Computed values

We ran Stillinger-Weber (force field) on Zn₄SSeTe₂ (Cm, no. 8) and found that its volume is 25 Å³/atom.

We ran r2SCAN+D3(BJ) on Al at the Sn position (site 4 of 4) in ordered SnS₁.₇₅Te₀.₂₅ (P3m1, no. 156) (6.25% Al doping) and found that its lattice constant a is 3.687 Å, its lattice constant c is 23.94 Å, its mean distance from the doped site to its 6 nearest neighbours is 2.475 Å and its change in volume per atom is -2.393 %.